Calculated properties

r2SCAN run on non-crystalline In-Ga oxide of metal composition In:Ga = 3:1, In atom (bonded to 6 O; 3.74 Å from the defect) at interstitial H (charge +1; as a hydroxyl; nearest metals Ga at 2.4 Å, In at 2.6 Å, In at 2.7 Å, In at 3.4 Å and In at 3.6 Å) (remark: not checked against measurements; a learned potential made the glass; without the cell's charged background, about 0.2 eV higher per unit of positive charge; with the core hole its sign may differ) finished: initial-state In 1s binding-energy shift (relative to its element's mean in the defect-free film) = 0.02 eV, initial-state In 1s binding-energy shift (relative to the same atom without the defect) = 0.03 eV
r2SCAN run on amorphous 3:2:1 indium-gallium-zinc oxide, In atom (bonded to 5 O; 2.57 Å from the defect) at interstitial H (charge +1; as a hydroxyl; nearest metals In at 2.3 Å, In at 2.5 Å, In at 2.6 Å, Zn at 2.7 Å and In at 2.8 Å) (remark: not checked against measurements; a learned potential made the glass; without the cell's charged background, about 0.2 eV higher per unit of positive charge; with the core hole its sign may differ) finished: initial-state In 1s binding-energy shift (relative to its element's mean in the defect-free film) = 0.39 eV, initial-state In 1s binding-energy shift (relative to the same atom without the defect) = 0.12 eV